Calculated properties

formula  system  theory  remark  result
clean (110) facet of Mo  reaction AlEt3 → AlEt2* + Et* (AlEt3 = triethylaluminium) at a full inhibitor layer of butanethiol (bound by BuSH → C4H9S* + ½ H2; 5.9 per nm²), less one molecule per cell,, 1.54 nm² cell  r2SCAN+rVV10  not checked against measurements; the inhibitors move aside, over an unknown barrier; the top may be a constrained point on the way into the layer  transition-state energy (relative to the separated reactants) 2.70 eV; shift of the transition-state energy by the inhibitor (inhibited less uninhibited surface, each at its best site) 5.20 eV
clean (110) facet of W  reaction Ru(EtCp)2 → Ru(EtCp)* + EtCp* (Ru(EtCp)2 = bis(ethylcyclopentadienyl)ruthenium), 1.13 nm² cell  optB88-vdW//r2SCAN+rVV10  r2SCAN+rVV10 missed its lab check on barriers; a higher saddle may lie on the way; crowded by its periodic images  transition-state energy (relative to the separated reactants) -2.76 eV
amorphous Al2O3 surface with an OH density of 7.2 nm⁻²  reaction [C6H6N]* + Mo(MeCp)(CO)2(NO) → [C6H6N]Mo(MeCp)(CO)(NO)* + CO (Mo(MeCp)(CO)2(NO) = dicarbonyl(methylcyclopentadienyl)(nitrosyl)molybdenum) at a full inhibitor layer of aniline (bound by aniline + OH* → C6H6N* + H2O; 4.5 per nm²), less one molecule per cell,, 1.11 nm² cell  r2SCAN+rVV10  not checked against measurements; an unconfirmed saddle; one patch of a glass that a learned potential made; the slab has a lower form  transition-state energy (relative to the separated reactants) 1.50 eV; activation barrier (from the adsorbed state) 2.14 eV
amorphous Si3N4, surface groups: 4.3 NH2/nm² + 4.3 NH/nm²  reaction [C3H4F3S]* + MoO2Cl2 → Cl* + [C3H4F3S]MoO2Cl at a full inhibitor layer of CF3C2H4SH (bound by CF3C2H4SH + NH2* → C3H4SF3* + NH3; 3.4 per nm²), 1.16 nm² cell  optB88-vdW//r2SCAN+rVV10  not checked against measurements; from a constrained structure, not a true saddle; its edge-sharing tetrahedra may be unusually reactive; one patch of a glass that a learned potential made; the slab has a lower form; the true top may be higher  transition-state energy (relative to the separated reactants) -0.32 eV; activation barrier (from the adsorbed state) 0.32 eV
a-SiO2 after densification  reaction Si-O + HF → Si-F + H-O of one molecule with one Si-O bond, lowest found in a search over such bonds  r2SCAN+rVV10  barely checked against measurements; the glass is a bond-switching model; probably about 0.2 eV too low, to judge by coupled cluster on molecules  transition-state energy (relative to the free gas and the empty glass) 0.24 eV
bare Ru(0001)  reaction [C5H6O2]H* + TiCl4 → [C5H6O2]TiCl3* + HCl at a full inhibitor layer of acetylacetone (enol) (bound by Hacac → C5H7O2* + ½ H2; 2.5 per nm²), 1.57 nm² cell  rev-vdW-DF2//r2SCAN+rVV10  not checked against measurements; the top may be a constrained point on the way into the layer  transition-state energy (relative to the separated reactants) -0.35 eV
hydroxylated monoclinic ZrO2(-111), with 4.5 bridging OH per nm²  reaction O-[C3H9Si]* + Ru(EtCp)2 → O-Ru(EtCp)* + [C3H9Si]EtCp (Ru(EtCp)2 = bis(ethylcyclopentadienyl)ruthenium) at a full inhibitor layer of (dimethylamino)trimethylsilane (bound by SiMe3(NMe2) + H* → SiC3H9* + C2H7N; 3.0 per nm²), 1.33 nm² cell  HSE06-D3(BJ)//r2SCAN+rVV10  not checked against measurements; from a constrained structure, not a true saddle  transition-state energy (relative to the separated reactants) 5.90 eV; activation barrier (from the adsorbed state) 6.56 eV
clean (111) facet of Cu  reaction Hf(NMe2)4 → C8H23HfN4* + H* (by C-H scission; Hf(NMe2)4 = tetrakis(dimethylamido)hafnium) at a full inhibitor layer of butylphosphonic acid (bound by BuPO3H2 → PC4H10O3* + ½ H2; 5.4 per nm²), less one molecule per cell,, 1.48 nm² cell  r2SCAN+rVV10  not checked against measurements; a surface atom is drawn up, over an unknown barrier; from a constrained structure, not a true saddle; the inhibitors move aside, over an unknown barrier; the reference layer relaxed to a lower form  transition-state energy (relative to the separated reactants) 2.71 eV; activation barrier (from the adsorbed state) 3.26 eV
amorphous SiO2 with one OH group to six Si (modelled as Si36O75H6)  reaction Si-O + H2O → Si-OH + H-O of one molecule with one Si-O bond, at one 1.64 Å bond picked for a low transition state, with the attacked Si bonded to 4 O, and the leaving O to 2 Si at an angle of 120° to the bond  r2SCAN on r2SCAN+rVV10 geometries  barely checked against measurements; the glass is a bond-switching model; probably about 0.2 eV too low, to judge by coupled cluster on molecules  transition-state energy (relative to the free gas and the empty glass) 0.49 eV; activation barrier (from the molecule's lowest state beside the bond) 0.88 eV
pristine TiN(100)  reaction MoO2Cl2 → MoO2Cl2* (between the inhibitors) at a full inhibitor layer of benzotriazole (bound by benzotriazole → C6H4N3* + ½ H2; 5.0 per nm²), less one molecule per cell,, 1.78 nm² cell  r2SCAN+rVV10  not checked against measurements; the top may be a constrained point on the way into the layer  transition-state energy (relative to the separated reactants) 0.57 eV
amorphous HfO2 surface with an OH density of 6.7 nm⁻²  reaction HfCl4 → HfCl3* + Cl* at a full inhibitor layer of aniline (bound by aniline + OH* → C6H6N* + H2O; 4.2 per nm²), 1.19 nm² cell  optB88-vdW//r2SCAN+rVV10  not checked against measurements; an unconfirmed saddle; one patch of a glass that a learned potential made; other bonds change too  transition-state energy (relative to the separated reactants) 1.25 eV; activation barrier (from the adsorbed state) 1.89 eV; shift of the transition-state energy by the inhibitor (inhibited less uninhibited surface, each at its best site) 3.26 eV